Simulation summary

AlMe3 adsorbed on bare Cu2O(111) (coverage 0.81 per nm², intact) was studied in ωB97M-V//r2SCAN+rVV10 (remark: not checked against measurements; at best metastable, as a reacted form is lower in r2SCAN+rVV10), where its adsorption energy referenced to half a gas-phase Al2Me6 dimer equals -2.14 eV.